Relaxed structures from a DFT study of these cases:
- an O vacancy with added 2 H near the interface of orthorhombic Hf0.5Zr0.5O2(100) on amorphous SiO2
- an O vacancy near the interface of orthorhombic Hf0.5Zr0.5O2(100) on amorphous SiO2

They can include metastable forms and reference structures, such as a clean host or a free molecule. Learned potentials proposed many of the starting structures, and made any amorphous part.

A periodic cell (H2Hf25O173Si37Zr25, charge +2), relaxed in r2SCAN:
262
Lattice="11.3069 0 0 0.0483 11.343 0 0 0 25.8547" pbc="T T T"
O 11.178 10.275 0.026
O 6.732 1.051 0.154
O 2.859 6.006 0.152
O 4.935 7.649 0.205
O 9.303 1.865 0.282
O 0.323 6.759 0.311
O 7.255 8.825 0.251
O 4.858 4.085 0.423
O 2.44 10.912 0.371
Zr 2.438 1.831 0.932
Zr 9.114 4.099 0.922
Hf 1.081 4.95 0.906
Hf 3.547 9.279 1.024
Zr 11.294 8.597 1.157
Zr 4.641 5.838 1.256
Zr 6.835 10.678 1.258
Hf 10.472 0.599 1.424
Hf 5.921 2.752 1.355
Hf 8.231 7.38 1.382
O 8.803 10.718 1.743
O 4.262 1.562 1.78
O 10.922 3.666 1.818
O 6.59 6.17 1.848
O 1.857 8.429 1.879
O 7.704 3.3 2.428
O 2.045 3.4 2.441
O 5.335 10.077 2.414
O 0.946 1.075 2.467
O 9.923 7.909 2.541
O 8.905 5.589 2.568
O 4.171 7.907 2.633
O 6.504 1.005 2.744
O 3.254 5.571 2.673
O 11.05 10.217 2.677
O 0.724 6.098 2.932
O 5.309 3.965 3.039
O 7.493 8.645 2.966
O 3.021 10.704 3.049
O 9.8 1.596 3.117
Zr 4.612 0.49 3.604
Zr 0.281 2.836 3.594
Zr 7.064 5.087 3.625
Zr 2.434 7.31 3.583
Zr 9.273 9.681 3.692
Hf 5.652 8.576 3.939
Hf 7.964 1.796 4.007
Hf 3.444 4.053 4.006
Hf 10.318 6.282 3.979
Hf 1.263 10.871 3.968
O 3.495 1.955 4.469
O 10.341 4.218 4.509
O 5.823 6.507 4.467
O 1.254 8.773 4.492
O 8.098 11.079 4.538
O 9.583 8.069 5.039
O 5.072 10.324 5.049
O 0.523 1.269 5.051
O 7.309 3.533 5.069
O 2.771 5.797 5.131
O 1.687 3.541 5.23
O 8.475 5.805 5.191
O 3.945 8.071 5.243
O 6.19 1.276 5.338
O 10.716 10.366 5.261
O 0.182 6.492 5.719
O 6.96 8.79 5.665
O 9.182 1.992 5.77
O 4.677 4.213 5.755
O 2.456 11.05 5.753
Zr 0.101 8.605 6.228
Zr 2.329 1.785 6.271
Zr 9.133 4.069 6.258
Zr 4.588 6.332 6.256
Zr 6.867 10.87 6.276
Hf 8.127 7.393 6.536
Hf 10.399 0.61 6.587
Hf 1.396 5.122 6.635
Hf 3.659 9.65 6.589
Hf 5.868 2.841 6.653
O 6.441 6.173 7.094
O 1.95 8.503 7.116
O 4.158 1.674 7.191
O 10.969 3.962 7.176
O 8.702 10.816 7.183
O 0.851 1.115 7.645
O 9.897 7.945 7.623
O 7.64 3.418 7.724
O 3.185 5.636 7.728
O 5.405 10.219 7.7
O 8.805 5.672 7.818
O 4.317 7.963 7.848
O 11.07 10.186 7.812
O 2.018 3.389 7.925
O 6.562 1.117 7.994
O 0.797 6.25 8.347
O 7.515 8.532 8.265
O 9.784 1.731 8.422
O 3.07 10.724 8.439
O 5.265 3.863 8.512
Zr 9.243 9.653 8.803
Zr 0.216 2.879 8.936
Zr 6.962 5.231 8.898
Zr 2.532 7.457 8.866
Zr 4.725 0.577 8.961
Hf 10.261 6.372 9.131
Hf 1.204 10.839 9.155
Hf 7.993 1.988 9.273
Hf 3.4 4.068 9.342
Hf 5.715 8.729 9.267
O 5.718 6.62 9.682
O 1.195 8.783 9.65
H 8.196 0.016 9.759
O 10.315 4.324 9.81
O 3.415 1.926 9.912
H 5.692 2.637 9.885
O 0.541 1.208 10.188
O 9.675 8.101 10.184
O 2.745 5.86 10.284
O 10.596 10.394 10.339
O 5.938 1.832 10.401
O 7.372 3.738 10.415
O 8.45 5.963 10.37
O 5.355 10.535 10.411
O 3.931 8.263 10.527
O 1.612 3.571 10.624
O 7.227 8.934 10.763
O 11.311 6.533 11.028
O 9.151 2.166 11.121
O 4.667 4.311 11.103
O 2.199 10.846 11.158
Zr 4.455 6.451 11.444
Zr 0.134 8.666 11.428
Zr 2.186 1.589 11.514
Zr 9.084 4.266 11.485
Hf 10.149 0.477 11.69
Hf 8.336 7.509 11.722
Hf 1.269 5.298 11.882
O 6.427 6.523 12.142
Zr 6.734 10.437 12.105
Hf 5.892 3.124 12.256
O 1.829 8.211 12.28
Hf 3.267 9.557 12.398
O 8.486 11.151 12.401
O 10.897 3.999 12.51
O 0.334 1.513 12.698
O 3.049 5.855 12.878
O 9.854 8.229 12.857
O 3.454 1.025 12.972
O 6.058 1.219 12.998
O 8.828 5.855 12.969
O 10.976 10.344 12.965
O 4.607 7.839 13.16
O 1.929 3.346 13.293
O 7.411 3.937 13.317
O 7.17 8.65 13.285
O 5.058 10.381 13.353
Si 0.321 2.928 13.463
Si 6.129 7.432 13.507
O 4.55 3.435 13.688
Si 4.77 0.596 13.819
O 0.815 5.886 13.787
Si 10.312 9.291 14.03
Si 7.87 5.291 14.175
O 2.555 9.924 14.196
Si 2.285 6.173 14.357
Si 3.148 3.559 14.463
O 6.659 6.348 14.608
O 0.249 8.679 14.83
O 11.055 2.771 14.906
O 9.143 9.599 15.104
O 2.891 4.947 15.228
O 2.535 7.504 15.207
Si 1.799 8.952 15.231
O 4.801 0.818 15.424
O 2.829 2.389 15.528
O 8.717 5.057 15.51
O 0.333 0.332 15.967
Si 11.053 1.813 16.215
Si 4.089 1.911 16.431
O 9.513 7.401 16.48
O 9.489 1.643 16.57
O 5.005 3.254 16.599
Si 9.164 8.982 16.639
O 1.707 9.571 16.732
Si 9.425 5.816 16.78
O 10.818 5.05 17.082
Si 0.492 10.554 17.165
O 0.544 2.655 17.332
O 7.47 3.112 17.321
O 7.731 9.168 17.41
O 10.381 9.765 17.378
Si 6.028 3.632 17.803
O 3.676 1.42 17.914
Si 8.681 2.207 17.852
Si 11.085 3.833 18.143
O 8.633 5.597 18.148
O 6.095 5.202 18.205
O 0.748 0.05 18.509
O 8.094 0.947 18.653
O 9.722 3.124 18.703
Si 7.047 8.938 18.902
O 5.574 2.76 19.082
Si 7.345 5.846 19.06
O 5.433 9.056 19.176
O 7.334 7.42 19.331
Si 4.264 1.862 19.386
O 0.683 4.323 19.354
O 1.273 6.906 19.684
O 7.755 9.995 19.893
Si 8.427 0.088 19.976
O 0.552 9.385 20.027
Si 0.288 10.962 19.988
O 10.042 11.242 20.149
O 4.725 0.54 20.161
O 3.299 2.673 20.418
Si 1.165 5.444 20.378
O 3.068 8.739 20.426
O 7.488 5.083 20.468
Si 1.532 8.247 20.562
Si 4.674 8.791 20.61
O 2.63 5.119 20.946
O 0.996 0.439 21.135
O 7.937 0.939 21.232
O 5.085 4.392 21.207
O 5.183 7.432 21.34
Si 3.577 3.931 21.441
Si 4.696 0.151 21.738
Si 6.582 4.629 21.726
O 0.168 5.528 21.655
O 5.071 9.924 21.704
O 1.038 7.96 22.087
O 7.193 3.267 22.315
O 3.265 0.403 22.384
Si 7.221 1.669 22.44
Si 1.696 0.648 22.556
O 5.742 1.041 22.591
Si 0.431 6.633 22.813
O 6.49 5.778 22.868
Si 5.455 7.025 22.885
O 3.394 3.686 23.041
O 1.409 2.13 23.149
O 4.074 6.69 23.648
O 10.379 6.771 23.672
O 6.164 8.231 23.731
O 1.221 10.92 23.669
O 8.102 1.381 23.778
O 1.589 6.214 23.851
Si 2.524 2.846 24.117
Si 2.806 6.94 24.647
O 3.323 1.729 24.961
O 2.632 8.468 25.163
Si 5.879 8.676 25.234
Si 7.928 1.886 25.272
Si 10.177 6.432 25.252
Si 1.135 11.1 25.251
O 1.878 3.574 25.476
O 10.677 4.776 25.501
O 7.432 3.387 25.642
O 5.205 10.099 25.634
O 0.597 1.225 25.79
O 8.634 5.884 25.807
O 9.674 7.98 25.847

A periodic cell (H2Hf25O173Si37Zr25, charge +2), relaxed in r2SCAN:
262
Lattice="11.3069 0 0 0.0483 11.343 0 0 0 25.8547" pbc="T T T"
O 9.689 7.982 -0.001
O 11.188 10.275 0.029
O 6.742 1.048 0.15
O 2.874 6 0.148
O 4.946 7.644 0.2
O 9.313 1.854 0.275
O 0.341 6.764 0.31
O 7.267 8.824 0.259
O 4.871 4.08 0.412
O 2.451 10.905 0.37
Zr 2.451 1.827 0.936
Zr 9.13 4.098 0.918
Hf 1.096 4.957 0.917
Hf 3.554 9.264 1.012
Zr 11.307 8.598 1.162
Zr 4.658 5.83 1.251
Zr 6.847 10.683 1.267
Hf 10.485 0.596 1.426
Hf 5.936 2.753 1.351
Hf 8.247 7.381 1.388
O 4.274 1.568 1.796
O 10.935 3.659 1.817
O 6.609 6.163 1.837
O 8.814 10.712 1.75
O 1.873 8.427 1.879
O 7.72 3.304 2.425
O 2.058 3.394 2.445
O 0.961 1.071 2.472
O 9.941 7.911 2.548
O 5.368 10.087 2.453
O 8.924 5.59 2.565
O 4.194 7.915 2.631
O 6.524 1.012 2.733
O 3.264 5.574 2.662
O 11.067 10.219 2.681
O 0.739 6.092 2.926
O 5.323 3.975 3.023
O 7.512 8.626 2.989
O 9.813 1.591 3.117
O 3.043 10.71 3.071
Zr 4.637 0.499 3.618
Zr 0.296 2.832 3.594
Zr 7.082 5.093 3.616
Zr 2.459 7.316 3.587
Zr 9.293 9.681 3.699
Hf 7.977 1.798 4
Hf 3.454 4.053 3.996
Hf 10.339 6.281 3.98
Hf 5.664 8.581 3.959
Hf 1.281 10.871 3.978
O 3.508 1.953 4.491
O 10.359 4.213 4.507
O 5.837 6.514 4.453
O 1.263 8.773 4.486
O 8.097 11.075 4.542
O 9.602 8.069 5.043
O 0.54 1.272 5.063
O 7.327 3.536 5.062
O 2.786 5.794 5.116
O 5.084 10.335 5.109
O 1.701 3.54 5.228
O 8.498 5.8 5.183
O 3.95 8.084 5.237
O 6.181 1.284 5.305
O 10.727 10.369 5.264
O 4.695 4.216 5.717
O 0.21 6.494 5.712
O 6.962 8.787 5.707
O 9.186 1.981 5.764
O 2.471 11.046 5.773
Zr 4.601 6.326 6.236
Zr 0.124 8.611 6.226
Zr 2.324 1.789 6.278
Zr 9.159 4.058 6.257
Zr 6.884 10.884 6.273
Hf 8.163 7.38 6.532
Hf 10.402 0.615 6.611
Hf 5.902 2.869 6.622
Hf 1.41 5.115 6.637
Hf 3.689 9.669 6.63
O 6.469 6.163 7.068
O 1.978 8.534 7.12
O 4.182 1.686 7.236
O 10.992 3.942 7.164
O 8.715 10.773 7.176
O 0.863 1.108 7.647
O 9.941 7.934 7.622
O 7.661 3.409 7.72
O 3.187 5.638 7.702
O 8.841 5.656 7.803
O 4.341 7.937 7.793
O 11.099 10.186 7.808
O 6.604 1.116 7.898
O 2.043 3.364 7.933
O 5.477 10.212 7.853
O 0.8 6.243 8.34
O 7.577 8.427 8.315
O 9.786 1.712 8.428
O 5.272 3.901 8.418
O 3.124 10.77 8.463
Zr 9.304 9.658 8.8
Zr 4.808 0.686 8.927
Zr 0.203 2.87 8.937
Zr 6.994 5.179 8.852
Zr 2.541 7.444 8.85
Hf 10.268 6.383 9.145
Hf 5.766 8.558 9.207
Hf 1.246 10.831 9.163
Hf 7.92 1.944 9.318
Hf 3.457 4.044 9.336
O 5.721 6.554 9.627
O 1.204 8.767 9.633
H 8.324 11.312 9.747
O 10.329 4.335 9.821
O 3.52 1.93 10.028
O 0.575 1.214 10.179
O 9.644 8.114 10.197
O 2.752 5.837 10.251
O 10.626 10.388 10.333
O 6.145 1.522 10.43
O 7.34 3.705 10.407
O 8.443 5.952 10.36
O 3.98 8.24 10.43
O 1.621 3.545 10.62
O 7.06 9.019 10.818
O 0.038 6.555 11.022
O 4.942 10.652 10.969
O 9.152 2.157 11.127
O 4.699 4.317 11.056
O 2.107 10.837 11.172
H 4.798 0.221 11.297
Zr 4.437 6.459 11.414
Zr 0.195 8.68 11.447
Zr 2.167 1.568 11.538
Zr 9.065 4.256 11.485
Hf 10.144 0.461 11.681
Hf 8.309 7.525 11.703
Hf 1.265 5.265 11.846
Hf 5.92 2.987 12.024
O 6.409 6.556 12.089
O 1.905 8.275 12.264
Zr 6.758 10.42 12.339
O 10.878 3.993 12.512
Hf 3.323 9.671 12.468
O 8.525 11.133 12.478
O 0.307 1.502 12.696
O 3.045 5.852 12.821
O 9.848 8.226 12.831
O 8.774 5.857 12.945
O 3.455 0.761 12.967
O 6.039 1.146 13.049
O 10.998 10.327 12.963
O 4.603 7.862 13.122
O 7.38 3.888 13.201
O 1.919 3.291 13.259
O 7.203 8.581 13.352
Si 0.301 2.918 13.462
O 4.513 3.252 13.526
Si 6.103 7.398 13.492
O 5.143 10.319 13.659
O 0.839 5.835 13.77
Si 4.776 0.561 13.936
Si 10.313 9.274 14.015
Si 7.799 5.225 14.113
Si 2.312 6.144 14.32
O 2.551 9.918 14.259
Si 3.185 3.509 14.381
O 6.561 6.247 14.552
O 0.243 8.634 14.809
O 11.054 2.751 14.909
O 2.992 4.918 15.133
O 9.15 9.603 15.091
O 2.531 7.463 15.199
Si 1.786 8.909 15.241
O 4.788 0.864 15.52
O 2.808 2.397 15.497
O 8.649 5.016 15.457
O 0.298 0.307 15.984
Si 11.028 1.795 16.22
O 9.466 7.372 16.412
Si 4.033 1.966 16.469
O 9.456 1.654 16.56
O 4.944 3.311 16.621
Si 9.146 8.957 16.614
Si 9.37 5.787 16.718
O 1.667 9.517 16.746
O 10.765 5.021 17.025
Si 0.465 10.518 17.172
O 0.513 2.64 17.342
O 7.422 3.117 17.316
O 7.713 9.148 17.387
O 10.358 9.721 17.382
Si 8.644 2.219 17.841
Si 5.991 3.658 17.812
O 3.596 1.488 17.947
Si 11.048 3.837 18.122
O 8.595 5.596 18.101
O 6.066 5.226 18.217
O 0.736 0.018 18.51
O 8.067 0.958 18.645
O 9.684 3.138 18.691
Si 7.044 8.936 18.888
O 5.542 2.782 19.092
Si 7.335 5.854 19.05
O 5.431 9.052 19.164
O 0.647 4.362 19.32
O 7.345 7.425 19.336
Si 4.232 1.889 19.408
O 1.266 6.926 19.683
O 7.754 9.999 19.869
Si 8.412 0.098 19.964
Si 0.274 10.97 19.998
O 0.531 9.394 20.077
O 10.029 11.267 20.139
O 4.702 0.553 20.153
Si 1.148 5.46 20.363
O 3.067 8.756 20.421
O 3.285 2.683 20.465
O 7.485 5.081 20.454
Si 1.533 8.258 20.573
Si 4.675 8.8 20.601
O 2.61 5.126 20.936
O 0.98 0.463 21.136
O 7.913 0.937 21.224
O 5.071 4.422 21.218
O 5.182 7.444 21.337
Si 3.565 3.957 21.461
O 0.157 5.538 21.647
Si 4.688 0.158 21.73
Si 6.579 4.641 21.718
O 5.083 9.936 21.688
O 1.066 7.952 22.103
O 7.182 3.275 22.305
O 3.256 0.387 22.382
Si 7.208 1.676 22.433
Si 1.691 0.656 22.555
O 5.726 1.056 22.585
Si 0.441 6.627 22.815
O 6.506 5.796 22.856
Si 5.463 7.036 22.879
O 3.388 3.717 23.062
O 1.419 2.137 23.155
O 4.084 6.691 23.642
O 10.393 6.774 23.676
O 6.168 8.243 23.731
O 1.215 10.927 23.668
O 8.096 1.388 23.767
O 1.598 6.195 23.851
Si 2.531 2.852 24.128
Si 2.815 6.929 24.641
O 3.336 1.73 24.964
O 2.641 8.459 25.158
Si 5.894 8.675 25.239
Si 7.938 1.883 25.266
Si 10.193 6.435 25.256
Si 1.144 11.1 25.251
O 1.888 3.57 25.492
O 10.695 4.78 25.506
O 7.447 3.385 25.641
O 5.217 10.095 25.652
O 0.611 1.224 25.796
O 8.65 5.886 25.808

A periodic cell (H2Hf25O173Si37Zr25, charge +3, net moment 1 μB), relaxed in r2SCAN:
262
Lattice="11.3069 0 0 0.0483 11.343 0 0 0 25.8547" pbc="T T T"
O 11.167 10.284 0.028
O 2.806 6.008 0.057
O 6.738 1.082 0.156
O 4.704 7.799 0.219
O 9.301 1.893 0.287
O 0.308 6.758 0.286
O 7.152 8.818 0.273
O 2.436 10.867 0.339
O 4.85 4.162 0.435
Zr 2.44 1.852 0.95
Zr 9.093 4.125 0.929
Hf 1.041 4.946 0.918
Zr 11.316 8.598 1.149
Zr 4.607 5.94 1.216
Hf 5.907 2.805 1.349
Hf 3.643 9.531 1.336
Zr 6.865 10.728 1.265
Hf 10.481 0.617 1.42
Hf 8.22 7.416 1.376
O 1.947 8.434 1.746
O 8.817 10.73 1.723
O 4.27 1.577 1.797
O 10.904 3.691 1.833
O 6.545 6.235 1.83
O 7.7 3.334 2.427
O 2.031 3.428 2.446
O 0.964 1.091 2.474
O 9.932 7.937 2.532
O 5.375 10.13 2.476
O 3.244 5.605 2.615
O 8.874 5.634 2.57
O 6.525 1.045 2.741
O 4.189 7.958 2.729
O 11.071 10.234 2.67
O 0.719 6.151 2.906
O 7.512 8.671 2.985
O 3.05 10.72 3.03
O 9.81 1.61 3.114
O 5.314 3.972 3.053
Zr 0.279 2.864 3.609
Zr 7.053 5.12 3.629
Zr 2.426 7.321 3.596
Zr 4.686 0.571 3.672
Zr 9.293 9.705 3.699
Hf 7.985 1.835 4.012
Hf 3.448 4.09 3.988
Hf 10.307 6.318 3.982
Hf 5.697 8.592 4.005
Hf 1.259 10.909 3.986
O 3.494 1.991 4.464
O 10.347 4.253 4.504
O 5.85 6.538 4.485
O 1.275 8.805 4.455
O 8.106 11.11 4.534
O 9.595 8.102 5.04
O 0.527 1.301 5.055
O 7.319 3.572 5.069
O 2.783 5.827 5.095
O 5.083 10.358 5.071
O 1.693 3.572 5.227
O 8.492 5.838 5.203
O 6.177 1.312 5.315
O 3.975 8.092 5.296
O 10.748 10.395 5.254
O 4.681 4.249 5.727
O 0.212 6.531 5.694
O 6.983 8.829 5.699
O 2.48 11.082 5.736
O 9.189 2.022 5.766
Zr 0.114 8.63 6.234
Zr 2.319 1.824 6.277
Zr 9.143 4.102 6.275
Zr 4.597 6.351 6.288
Zr 6.885 10.908 6.291
Hf 10.397 0.64 6.607
Hf 5.882 2.903 6.647
Hf 1.399 5.15 6.64
Hf 8.141 7.416 6.569
Hf 3.674 9.675 6.61
O 6.457 6.218 7.102
O 1.957 8.548 7.118
O 4.165 1.72 7.191
O 10.984 3.991 7.173
O 8.717 10.835 7.177
O 0.86 1.133 7.636
O 9.918 7.961 7.622
O 7.654 3.443 7.72
O 3.172 5.676 7.702
O 5.424 10.252 7.723
O 8.808 5.695 7.835
O 11.078 10.208 7.808
O 2.04 3.401 7.931
O 4.322 8 7.882
O 6.567 1.153 7.959
O 0.795 6.274 8.338
O 7.531 8.568 8.305
O 9.795 1.753 8.418
O 5.263 3.956 8.428
O 3.091 10.785 8.438
Zr 9.269 9.668 8.814
Zr 4.731 0.642 8.907
Zr 0.231 2.893 8.945
Zr 6.951 5.243 8.913
Zr 2.54 7.47 8.88
Hf 10.269 6.382 9.153
Hf 1.216 10.843 9.16
Hf 7.977 2.002 9.277
Hf 5.721 8.766 9.312
Hf 3.453 4.065 9.358
O 1.197 8.791 9.645
H 8.233 0.011 9.733
O 5.736 6.654 9.688
O 10.335 4.332 9.823
O 3.513 1.951 9.981
O 0.578 1.219 10.171
O 9.663 8.108 10.197
O 2.762 5.862 10.267
O 10.613 10.403 10.342
O 7.349 3.722 10.408
O 8.463 5.941 10.39
O 6.134 1.665 10.5
O 3.943 8.293 10.536
O 5.38 10.594 10.487
O 1.634 3.56 10.626
O 7.183 8.888 10.85
H 5.93 0.78 10.853
O 0.027 6.544 11.033
O 9.16 2.158 11.116
O 4.701 4.335 11.074
O 2.178 10.842 11.147
Zr 4.46 6.476 11.443
Zr 0.155 8.673 11.445
Zr 2.194 1.574 11.528
Zr 9.083 4.242 11.497
Hf 10.136 0.463 11.7
Hf 8.348 7.469 11.752
Hf 1.271 5.277 11.874
Hf 5.912 3.092 12.168
O 6.428 6.483 12.157
O 1.853 8.246 12.287
Zr 6.763 10.329 12.259
O 8.493 11.124 12.437
O 10.897 3.978 12.516
Hf 3.271 9.619 12.451
O 0.335 1.492 12.68
O 3.05 5.844 12.851
O 9.869 8.212 12.866
O 3.431 0.856 12.977
O 6.035 1.174 13.001
O 8.821 5.818 12.993
O 10.986 10.328 12.972
O 4.623 7.823 13.169
O 1.927 3.299 13.286
O 7.415 3.881 13.282
O 7.204 8.556 13.379
Si 0.316 2.898 13.465
Si 6.123 7.358 13.541
O 5.086 10.328 13.475
O 4.526 3.338 13.604
O 0.832 5.847 13.785
Si 4.772 0.565 13.859
Si 10.328 9.273 14.042
Si 7.849 5.221 14.179
O 2.548 9.906 14.246
Si 2.305 6.142 14.345
Si 3.165 3.518 14.435
O 6.614 6.242 14.622
O 0.256 8.64 14.837
O 11.037 2.694 14.895
O 9.164 9.607 15.113
O 2.942 4.916 15.189
O 2.548 7.464 15.208
Si 1.802 8.904 15.258
O 4.805 0.818 15.457
O 2.83 2.369 15.518
O 8.693 4.995 15.514
O 0.318 0.266 16.008
Si 11.032 1.75 16.218
Si 4.083 1.917 16.445
O 9.473 7.37 16.429
O 9.468 1.602 16.579
O 4.997 3.264 16.589
Si 9.158 8.955 16.635
Si 9.409 5.789 16.76
O 1.705 9.499 16.764
O 10.808 5.023 17.036
Si 0.492 10.483 17.2
O 0.534 2.608 17.316
O 7.462 3.116 17.313
O 7.725 9.164 17.4
O 10.383 9.691 17.41
Si 8.666 2.204 17.849
Si 6.023 3.654 17.788
O 3.664 1.449 17.932
Si 11.085 3.81 18.098
O 6.103 5.228 18.17
O 8.648 5.605 18.152
O 0.827 11.284 18.556
O 8.055 0.969 18.667
O 9.723 3.122 18.683
Si 7.039 8.949 18.891
Si 7.344 5.86 19.042
O 5.558 2.814 19.087
O 5.422 9.08 19.16
O 0.724 4.325 19.269
O 7.321 7.431 19.323
Si 4.262 1.9 19.395
O 1.281 6.925 19.674
O 7.741 10.004 19.889
Si 8.405 0.101 19.978
Si 0.267 10.942 20.038
O 10.024 11.26 20.124
O 4.74 0.584 20.171
O 0.499 9.37 20.234
Si 1.122 5.446 20.322
O 3.294 2.7 20.435
O 3.056 8.766 20.433
O 7.462 5.094 20.453
Si 1.543 8.225 20.614
Si 4.667 8.827 20.592
O 2.534 5.108 21.012
O 0.956 0.485 21.151
O 7.923 0.943 21.245
O 5.036 4.48 21.216
O 5.181 7.47 21.324
Si 3.547 3.955 21.459
O 11.321 5.529 21.514
Si 4.691 0.178 21.74
Si 6.552 4.663 21.711
O 5.061 9.951 21.696
O 1.149 7.81 22.152
O 7.135 3.288 22.3
O 3.251 0.422 22.378
Si 7.202 1.691 22.439
Si 1.684 0.669 22.557
O 5.732 1.046 22.619
Si 0.37 6.499 22.754
O 6.496 5.823 22.857
Si 5.431 7.041 22.858
O 3.416 3.674 23.064
O 1.403 2.14 23.18
O 4.021 6.611 23.546
O 1.506 5.85 23.724
O 10.368 6.744 23.659
O 1.222 10.922 23.667
O 8.101 1.432 23.773
O 6.015 8.259 23.78
Si 2.529 2.847 24.135
Si 2.691 6.679 24.44
O 2.259 8.245 24.843
O 3.331 1.735 24.989
Si 10.156 6.444 25.246
Si 1.124 11.104 25.247
Si 7.93 1.92 25.27
Si 5.752 8.742 25.276
O 1.883 3.571 25.508
O 10.65 4.779 25.509
O 7.42 3.418 25.647
O 5.161 10.195 25.719
O 0.608 1.23 25.801
O 8.617 5.91 25.811
O 9.668 8.005 25.839
